{"formula": "orthorhombic PbSnS2", "sg": "Amm2, #38", "case": "neutral S-on-Pb antisite defect (SPb), supercell size: 24 atoms", "xc": "r2SCAN", "mean outward shift of the defect site's first shell of neighbours [Å]": 0.061, "largest shift of a host atom [Å]": 0.183}